We ran rVV10 on trigonal VHf2S3Se3 (P3m1) (on the lattice of Hf2SnS3Se3) and found that its mean NN distance is 2.604 Å and its V-site bond length averaged over the 6 nearest neighbours is 2.490 Å.